Computed values

intermetallic NbVAl6 [P4/mmm, No. 123], neutral vacant Al site (next to 8 Al and 4 V), 32-atom cell, from the pure elements by GGA-PBEsol => defect formation enthalpy ΔHf 2.20 eV